Computed values

We ran LDA on tetragonal AgCu2Ti [I-4m2, No. 119] and found that its DOS near EF (about ±0.2 eV) is 0.827 states/eV per atom and its mean Fermi velocity ⟨vF⟩ is 2.774 10⁵ m/s.
When cubic CrNb [Pm-3m, No. 221] is calculated with MS2, the DOS near EF (about ±0.2 eV) is 0.857 states/eV per atom and the mean Fermi velocity ⟨vF⟩ is 5.454 10⁵ m/s.
When monoclinic Ta2WGeSi5 [C2, No. 5] is calculated with LAK, the DOS near EF (about ±0.2 eV) is 0.213 states/eV per atom.
When cubic Ba [Im-3m, No. 229] (-3% biaxial strain parallel to (001)) is calculated with LDA, the DOS near EF (about ±0.2 eV) is 1.258 states/eV per atom, the mean Fermi velocity ⟨vF⟩ is 4.064 10⁵ m/s, the strain energy per atom is 3.646 meV atom⁻¹ and the mean biaxial stress (tension positive) is -0.337 GPa.
We ran rVV10 on Hf2PS2 [R-3m] and found that its DOS near EF (about ±0.2 eV) is 0.336 states/eV per atom, its polycrystalline shear modulus in the Voigt-Reuss-Hill approximation is 31.20 GPa, its polycrystalline Young's modulus (Hill) is 78.39 GPa, its second-order elastic constant C11 is 158.2 GPa, its second-order elastic constant C12 is 40.30 GPa and its second-order elastic constant C13 is 20.05 GPa.
We ran PBEsol+SOC on tetragonal MnFe2ZnN [P4/mmm, No. 123] (-1% biaxial strain parallel to (110)) and found that its DOS near EF (about ±0.2 eV) is 1.185 states/eV per atom, its largest on-site spin moment is 2.496 μB and its maximum on-site orbital magnetic moment (absolute value) is 0.061 μB.
We ran HSE12s on rhombohedral ordered Ge0.5Si3.5C [R3m, No. 160] (at a pressure of 2 GPa) and found that its DOS near EF (about ±0.2 eV) is 0.048 states/eV per atom.
When rhombohedral NbZrCN [R3m, No. 160] is calculated with PBEsol, the DOS near EF (about ±0.2 eV) is 0.328 states/eV per atom, the mean Fermi velocity ⟨vF⟩ is 6.773 10⁵ m/s, the isotropically averaged Drude plasma energy is 6.332 eV, the basal-plane Drude plasma energy ħω_p is 6.819 eV, the ωp ∥ c is 5.223 eV and the directionally averaged resistivity–mean free path product is 9.183 10⁻¹⁶ Ω m².